Computed values

TiRhPdCu (Pmmm); r2SCAN meta-GGA; lattice parameter along the a axis: 3.501 Å; unit-cell edge length b: 3.838 Å; length of lattice vector c: 4.076 Å
Cu2NiAsS4 (No. 121), (100) face, 13.0 Å slab; GGA-PBEsol; surface energy σ: 0.59 J m⁻²
PdWP2 (No. 194), substitutional Bi impurity at the P site (Bi_{P}), sublattice concentration 1/16; r²SCAN+SOC; D(E) averaged from about 0.4 eV below to about 0.4 eV above E_F: 0.302 states/eV per atom
TaTi5 (No. 191); GGA-PBEsol; D(E) averaged from about 0.4 eV below to about 0.4 eV above E_F: 1.223 states/eV per atom; highest Γ-point phonon frequency of the simulation cell: 291.6 1/cm; alloy formation energy referenced to the P6/mmm phases of titanium and tantalum: -1.799 meV per atom
strontium hexafluorotitanate (No. 225); HSE06 hybrid DFT (remark: doubtful); conduction-band effective mass: 4.95 m₀
orthorhombic PdS2 (Pbca), sheet, 1 layer; rev-vdW-DF2; cleavage energy: 0.42 J m⁻²
magnesium silicide (No. 189), (10-10) face, 12.2 Å slab; r2SCAN meta-GGA; work function φ: 3.59 eV
PtSSe (No. 166), isolated sheet, thickness of 2 layers; optB88-vdW; ionization energy: 6.15 eV
barium iron tantalate (No. 123), neutral antisite Fe on the Ba sublattice (Fe_{Ba}), 30-atom supercell, referenced to the pure elements; GGA-PBEsol (remark: not the ground state); E_f: 5.99 eV
Li2Sc2Ti3RuO12 (P1); r2SCAN meta-GGA; D_calc: 4.375 g cm⁻³; mean nearest-neighbour (NN) spacing: 1.924 Å; lattice parameter along the a axis: 5.086 Å; unit-cell edge length b: 5.353 Å; length of lattice vector c: 7.535 Å; average distance from Ti to its 6 nearest neighbors: 1.976 Å
magnesium metasilicate ilmenite, substitutional As impurity at the Si site (As_{Si}), sublattice concentration 1/8; mBEEF (remark: doubtful); calculated largest E_g near the Fermi energy: 3.252 eV; vs lab value: undoped MgSiO3 (enstatite, Pbca): band gap = 8.8 eV (300 K, normal-incidence specular reflectance)
Pt2ZnGa2 (P-3m1); r²SCAN+SOC; formation enthalpy: -0.60 eV/atom
BiIn3S6 (No. 11), (010) face, 7.7 Å slab; r2SCAN meta-GGA; CBM depth below vacuum: 4.70 eV
Ta2Nb2C3 (No. 166); r2SCAN meta-GGA; volume: 12.4 A^3/atom
Ti6Al7 (No. 166), substitutional Ge impurity at the Al site (Ge_{Al}) (6-fold site), sublattice concentration 1/28; GGA-PBEsol; D(E) averaged from about 0.4 eV below to about 0.4 eV above E_F: 0.648 states/eV per atom
Nb2AlC MAX phase, substitutional Cr impurity at the Al site (Cr_{Al}), sublattice concentration 1/8; r²SCAN+rVV10; D(E) averaged from about 0.4 eV below to about 0.4 eV above E_F: 0.384 states/eV per atom; spin polarization P close to the Fermi level: 5.47 %; net μ_spin per cell: 3.112 Bohr magnetons; largest atomic spin magnetic moment: 3.576 Bohr magnetons
Y2Co2Ga (No. 65), (100) face, 7.4 Å slab; r2SCAN meta-GGA; net spin moment: 0.48 μB/atom
Nb5V (No. 12), (010) face, 20.4 Å slab; optB88-vdW; D(E) averaged from about 0.2 eV below to about 0.2 eV above E_F: 1.423 states/eV per atom
TaAl7 (Fm-3m), neutral Al vacancy (next to 12 Al), 64-atom cell; optB88-vdW; D(E) averaged from about 0.4 eV below to about 0.4 eV above E_F: 0.607 states/eV per atom
FrAuSe (Cmcm); PET-MAD-S 1.6 (machine-learned potential) (remark: doubtful: it relaxed to a cell whose proportions differ from the given one's by over 8%); volume: 38.8 A^3/atom
Sr2MgGa3Sn4 (No. 21), neutral vacant Ga site (Va_{Ga}) (5-fold site), supercell of 30 atoms; HSE06 hybrid DFT; D(E) averaged from about 0.4 eV below to about 0.4 eV above E_F: 0.326 states/eV per atom
RuB (P63/mmc), (10-10) surface, 7.4 Å film; HSE12s (remark: doubtful: it includes the strain energy of another functional's geometry); surface energy σ: 2.46 J m⁻²
KAgC2 (P4/mmm), (110) surface, 14.9 Å film; GGA-PBEsol; ionization energy: 5.22 eV
SnBi4S7 (P-3m1), As substituting for S (site 2 of 4), 1 in 21; DFT-LDA (remark: doubtful: the moment doesn't fit the electron count, so bands are partly filled on this k-mesh); net μ_spin per cell: 0.744 Bohr magnetons; largest atomic spin magnetic moment: 0.150 Bohr magnetons